Calculated properties

According to DD-r2SCAN, interstitial C in monoclinic HfO2 [P21/c] (net spin 1 μB at charge +3 and 0 μB at charge +2, in a metastable form at charge +2) (remark: one charge is never the lowest (negative U); the host also self-traps holes; such values missed their lab check) has a classical (Franck-Condon) emission energy for radiative hole capture at charge +2 of 0.92 eV and a vertical photoionization energy for hole emission from charge state +3 of 4.84 eV.